[rev-vdW-DF2] reaction Ti(N(CH3)2)2Cl2* → Ti(N(CH3)2)2Cl* + Cl* on Si-terminated C54-TiSi2(111) precovered with 17.6 Ti per nm², cell cross-section 1.36 nm^2 (remark: the program warned about an electronic state): transition-state Ti–Cl bond length for the bond being broken = 2.86 Å, ν_imag of the transition state (magnitude, slab frozen) = 66 cm^-1, ZPE difference between transition state and initial state = -0.01 eV